Simulation summary

Hf₄AuN₂S [P6̄m2] by PET-OMat-S (machine-learned potential) → bulk modulus 166 GPa
K₆OTe₂ [Fm3̄m] by PBEsol → bulk modulus 14 GPa
V₃Ta₂WC₆ [P4mm] by PBEsol → bulk modulus 329 GPa
Pb₂Sn₂SeSTe₂ [Pm] by PBEsol → bulk modulus 46 GPa
AuGa₇ [Fm3̄m] by HSE06 → bulk modulus 61 GPa
MgNbCu4 [F-43m] by optPBE-vdW → bulk modulus 123 GPa
Y₃AsTe₂ [P3̄m1] by HSE06 → bulk modulus 69 GPa
Pd₄AuSn [C2] by PET-OMat-S (machine-learned potential) → bulk modulus 143 GPa
Pd6FeCoAg4 [I4/mmm] by PBEsol (remark: not the ground state) → bulk modulus 167 GPa
Mn2FeNi [Pmm2] by MACE-MPA-0 (machine-learned potential) → bulk modulus 154 GPa
LaPdPt₄ [Cmmm] by PBEsol → bulk modulus 191 GPa
ScCu₅ [F4̄3m] by HSE06 → bulk modulus 113 GPa
CdHgZn₂Se₄ [P4̄2m] by PBEsol → bulk modulus 58 GPa
In4LaY [F-43m] by HSE06 → bulk modulus 62 GPa
Cd₃HgS₃Te [Pc] by PBEsol → bulk modulus 55 GPa
Pb₅C₃Ge₂ [I4̄m2] by HSE06 → bulk modulus 64 GPa
Sc2TaAsO8 [Cmmm] by SevenNet-l3i5 (machine-learned potential) → bulk modulus 190 GPa
ordered Mg₀.₅Hg₀.₅Te [Pmn2₁] by BLYP → bulk modulus 28 GPa
IrRuCuAl [F4̄3m] by MACE-MPA-0 (machine-learned potential) → bulk modulus 210 GPa
LaYAuZn [P4mm] by PBEsol → bulk modulus 70 GPa
Ga₂Al₂As₃Bi [R3m] by PBEsol → bulk modulus 60 GPa
Al3PBi2 [P3m1] by PBEsol → bulk modulus 52 GPa
BaCaMg₄Sb₂Bi₂ [Cm] by PET-OMAD-S (machine-learned potential) → bulk modulus 36 GPa
RbVOBr2Cl2 [C2] by PET-OMat-S (machine-learned potential) (remark: doubtful: it relaxed to a cell whose proportions differ from the given one's by over 8%) → bulk modulus 5 GPa
Ir₃PtGa₄ [P4/mmm] by PET-OMat-S (machine-learned potential) → bulk modulus 196 GPa
ScSbSe₃ [P2₁/m] by PET-OMAD-S+D3(BJ) (machine-learned potential) → bulk modulus 44 GPa
CsKLi₂Te₂ [P3̄m1] by PET-OMAD-S (machine-learned potential) → bulk modulus 17 GPa
Sc₂Cu₃Zn [P3̄m1] by PET-OMat-S (machine-learned potential) → bulk modulus 93 GPa
Ag₂CuAuGa₈ [I4/mmm] by HSE06 → bulk modulus 64 GPa
CdZn3STe3 [R3m] by Stillinger-Weber (force field) → bulk modulus 63 GPa
hexagonal K₃Bi [P6₃/mmc] by PET-OMAD-S (machine-learned potential) → bulk modulus 11 GPa
Cu₄Si [I4/m] by HSE06 → bulk modulus 138 GPa